Q: What does LAK with a full core hole on r²SCAN geometries give for an O atom (neighbours Zn at 1.94 Å (which has 5 O), Ga at 1.95 Å (5 O), Ga at 2.02 Å (5 O), Zn at 2.08 Å (5 O)) in amorphous InGaZnO4 (defect-free, quenched sample 6, 1 eV broadening, energy scale calibrated to ZnO's measured peak) (remark: not checked against measurements; a learned potential made the glass)?
A: The peak absorption cross section at the oxygen K edge (1st peak out of 2) is 1.19 Mb and the absolute height of the 2nd of 2 peaks in the oxygen K-edge absorption spectrum is 0.86 Mb.